Calculated properties

a-InGaZnO (In:Ga:Zn = 2:1:2), Zn atom (neighbours O at 1.97, 1.97 and 2.13 Å; nearest metal Ga at 2.84 Å; 1.9 Å from the defect) with the most spin in its sphere at an O vacancy (charge +1; the missing O was bonded to 2 In, 1 Ga and 1 Zn; nearest metals Zn at 1.9 Å, In at 2.2 Å, Ga at 2.4 Å, In at 2.6 Å and Zn at 3.1 Å) by HSE06 on r2SCAN geometries (remark: a learned potential made the glass; it may ionize in a larger cell; this form is never the stable one in HSE06) => net s spin on the atom (in its PAW sphere) 0.090 electrons, net p spin on the atom (in its PAW sphere) 0.044 electrons, net d spin on the atom (in its PAW sphere) -0.001 electrons
SiO₂ in the amorphous state, one H2O molecule, lowest-energy solute site in one amorphous cell, centred 2.94 Å from the nearest atom of the solute-free host, minimum solute–host separation r(H–O) = 2.23 Å by r2SCAN+rVV10 (remark: not checked against measurements; a learned potential made the glass) => solution energy (from the free gas, negative if bound) -0.58 eV, zero-point correction to the solution energy 0.07 eV
the gas-phase reaction IrF6 + NH3 → IrF5(NH2) + HF by PBE0-D3(BJ) (remark: not checked against measurements; a ground state's spin is unsure) => reaction enthalpy at 298 K -71.8 kJ/mol, reaction entropy at 298 K and 1 bar 18 J/(mol K)
a-InGaZnO (In:Ga:Zn = 1:3:6), O atom (neighbours Ga at 1.90 Å (which has 3 O), Ga at 1.90 Å (4 O), Zn at 2.01 Å (4 O); 2.37 Å from the defect) at an O vacancy (charge 0; the missing O was bonded to 1 Ga and 3 Zn; nearest metals Zn at 2.1 Å, Zn at 2.1 Å, Zn at 2.5 Å, Ga at 2.6 Å and Ga at 3.1 Å), broadened by 1 eV, energy scale aligned to the experimental peak of ZnO by r2SCAN with a full core hole (remark: such values missed their lab check; a learned potential made the glass) => onset of the O K-edge absorption (where the cross-section reaches 0.25 Mb) 532.36 eV, centroid of the O K-edge absorption (over 528 to 548 eV) 538.46 eV, peak energy of the O K-edge absorption (1st of 2 peaks) 535.2 eV, peak energy of the O K-edge absorption (2nd of 2 peaks) 544.0 eV
Rh adatom (single) on Rh(111), top layer Rh_3Ta in composition by DFT (PBEsol) (remark: the added element's arrangement is assumed) => distance to the nearest Rh atom (at the easiest hop's saddle) 2.41 Å, height above the clean surface's outermost atom (at the easiest hop's saddle) 1.93 Å, Bader charge (at the easiest hop's saddle) -0.11 e, magnitude of its Hirshfeld spin moment (at the easiest hop's saddle) 0.00 μB
gas-phase dissociative electron attachment e⁻ + Ru(EtCp)Me(CO) → RuMe(CO) + EtCp⁻ by PBE0-D3(BJ)//ωB97X-D3(BJ) (remark: not checked against measurements) => thermochemical threshold energy at 0 K 2.06 eV
Mo(110) (clean surface), reaction C5H13O2Si* + H2O → C5H14O2Si + OH* at a full inhibitor layer of trimethoxy(propyl)silane (bound by Si(nPr)(OMe)3 → SiC5H13O2* + CH2O* + ½ H2; 2.0 per nm²), at a gas pressure of 10 Pa, in a 1.54 nm² simulation cell by transition-state theory on optB88-vdW//r2SCAN+rVV10 (remark: r2SCAN+rVV10 missed its lab check on layers' densities and losses; other bonds change too; the loss may only thin the layer; the saddle may be that of another motion) => log10 of the net rate per site in s⁻¹, ignoring competing reactions (150 °C) -7.1, log10 of the net rate per site in s⁻¹, ignoring competing reactions (250 °C) -2.9, log10 of the net rate per site in s⁻¹, ignoring competing reactions (350 °C) -0.2, log10 of the net rate per site in s⁻¹, ignoring competing reactions (450 °C) 1.1
Ru(dmbd) adsorbed on Ru(10-11), dmbd: 2,3-dimethylbutadiene by rev-vdW-DF2 => shortest bond from adsorbate Ru to surface Ru 2.38 Å, shortest bond from adsorbate C to surface Ru 2.21 Å, longest C-C bond length within the adsorbate 1.52 Å, Ru-C bond length within the adsorbate 2.11 Å
monoclinic HfO₄Zr (space group #7), W(Hf), overall spin moment 3 μB when the defect charge is -1, 2 μB when it is -2 by HISS (remark: one charge is never the lowest (negative U); the host also self-traps holes; such values missed their lab check) => emission width at 0 K (hole capture at charge -2) 0.52 eV
reaction [CH3][N]1[SiH]2[N]([CH3])[C]12[CH3]* → cyclo[C(CH3)(NCH3)N(CH3)SiH]* on Ir(111) by harmonic transition-state theory on r2SCAN+rVV10//rev-vdW-DF2 (remark: the same calculation in rev-vdW-DF2 missed its lab check on barriers; a pose with a barely broken bond is lower; it probably has a faster way to split; further bonds break past the saddle) => log10 of the forward rate constant in s⁻¹ (200 °C) 8.9, log10 of the forward rate constant in s⁻¹ (300 °C) 9.6, log10 of the forward rate constant in s⁻¹ (400 °C) 10.1
β-Si3N4 (space group P63/m), interstitial Ir, net spin 0 μB at charge -1 and 1 μB at charge -2 by DFT (r2SCAN) (remark: one charge is never the lowest (negative U); this method missed its lab check) => transition level above valence band (-1/-2) 4.17 eV, transition level below conduction band (-1/-2) 0.82 eV
polar orthorhombic (Pca21) Hf₀.₅Zr₀.₅O₂ with Sc on 6.25% of the cation sites and compensating vacancies on 1.56% of the O sites, (001) film with εxx = εyy = +3% in the film plane, one Hf₁₅Zr₁₅Sc₂O₆₃ SQS supercell, homogeneous reversal, former spacer layers carrying the polarization afterwards and former polar layers acting as spacers by r2SCAN+rVV10 => volume per cation site (at the transition state) 35.11 Å³, theoretical band gap (at the transition state) 3.94 eV